We ran r²SCAN on an O vacancy with added F near the interface of amorphous Al2O3 on amorphous InGaZnO4 (6.6 Å into the amorphous InGaZnO4 from interface 2) (remark: one site in one model; a lower structure may be missing; not checked against measurements) and found that its binding energy versus interstitial F 6.3 Å into amorphous InGaZnO4, positive if bound, p-type limit with E_F at the a-InGaZnO4 VBM is 1.31 eV.